NaYO2 (space group C2/c), neutral sodium-on-yttrium antisite defect (Na_Y) (site 2 of 2), calculated in a cell of 32 atoms by r2SCAN => total spin magnetic moment of the cell 2 μ_B, maximum atom-resolved spin moment 0.260 μ_B
V3Ni (space group Pm-3n) by vdW-DF3-opt2 => DOS near EF (about ±0.4 eV) 1.353 states/eV per atom
Rb4ZnCdPbSn (space group Cm) by PBEsol => mean Zn–neighbor distance (2 nearest neighbors) 2.633 Å, mean Cd–neighbor distance (2 nearest neighbors) 2.777 Å
Cd3Zn3S4Se2 (space group Cm) by GW (G0W0 from PBE) => computed E_gap 1.82 eV